BaTi(PO$_{4}$)$_{2}$ (C2/m) / r²SCAN / volume per atom: 14 Å^3/atom
Ca$_{2}$HgAs$_{2}$ (Cmc2$_{1}$) / r²SCAN+rVV10 / volume per atom: 25 Å^3/atom